Calculations on PtMo₂Ti₂ (I4/mmm, No. 139) with PBEsol yield a ΔH_f of -0.53 eV atom⁻¹.
Calculations on Mg2CoZn3 (R-3m) with PET-OMat-S (machine-learned potential) yield a ΔH_f of -0.15 eV atom⁻¹.
With r2SCAN+D3(BJ), we obtain for Zr₂HfSiO₈ (I4̄2m, No. 121) (remark: doubtful: it includes the strain energy of another functional's geometry) a ΔH_f of -3.59 eV atom⁻¹.
With MS0, we obtain for Cs₂Sb₂OTe₃ (P1, No. 1) a ΔH_f of -0.78 eV atom⁻¹.
Calculations on AlCo₂Ge₂ (P3̄m1, No. 164) with LDA yield a ΔH_f of -0.38 eV atom⁻¹.
Calculations on AgPd₂Sb (Fm3̄m, No. 225) with HSE06 yield a ΔH_f of -0.45 eV atom⁻¹.
With r2SCAN+D3(BJ)-ATM, we obtain for pyrochlore lutetium hafnate (Fd3̄m, No. 227) a ΔH_f of -3.80 eV atom⁻¹.
With PBEsol, we obtain for GaAgPt₂ (I4/mmm, No. 139) a ΔH_f of -0.33 eV atom⁻¹.